Computed values

Q: What does DD-r2SCANH with spin-orbit coupling give for RaZrO3 (Pm-3m)?
A: The theoretical band gap is 5.5 eV.

Q: What does DFT-r2SCAN give for trigonal Tm₅H₄F₁₁ (P-3m1) (remark: 4f levels left out)?
A: The theoretical band gap is 4.7 eV.

Task: estimate the DFT-HSE06 result for tetragonal CsAl₂TaO₆ (I4₁/a).
Answer: theoretical band gap 5.4 eV

Q: What does DFT-HSE06 give for rhombohedral Ir₃OsP₃Te₃Se₂ (R3)?
A: The theoretical band gap is 0.6 eV.